First-principles data

Calculations on rhodium zinc boride (Rh2ZnB) (P21/m) with PET-OMat-S (machine-learned potential) yield a V/N of 12.2 Å³ per atom.
Calculations on barium calcium selenide (Ba3CaSe4) (Cmmm) with HSE yield a V/N of 33.9 Å³ per atom.
With PET-OMAD-S (machine-learned potential), we obtain for zirconium titanium tungsten silicide (ZrTiWSi2) (Cmmm) a V/N of 15.6 Å³ per atom.
Calculations on InSb2O4Br (P4/mmm) with GGA-PBEsol yield a V/N of 15.5 Å³ per atom.
Calculations on Ta2Ti (P63/mmc) with r²SCAN yield a V/N of 17.9 Å³ per atom.
Calculations on barium strontium magnesium hydride (BaSrMgH6) (P3m1) with HSE yield a V/N of 13.1 Å³ per atom.
Calculations on tin silicide (Sn3Si2) (R3m) with GGA-PBEsol yield a V/N of 28.4 Å³ per atom.
With PET-MAD-S 1.6 (machine-learned potential), we obtain for CaPt2Ga2 intermetallic (P4/nmm) a V/N of 18.8 Å³ per atom.
Calculations on YRh2B2C (I4/mmm) with r²SCAN+SOC yield a V/N of 12.2 Å³ per atom.
With PET-OMAD-S (machine-learned potential), we obtain for HfTa4Nb5 intermetallic (P4/mmm) a V/N of 17.9 Å³ per atom.
Calculations on Ca2Y4Au4ZnAgIn6 (Imm2) with PET-MAD-S 1.6 (machine-learned potential) yield a V/N of 22.9 Å³ per atom.
With GGA-PBEsol, we obtain for gold thallium sulfide (AuTlS2) (P4/mbm) a V/N of 23.9 Å³ per atom.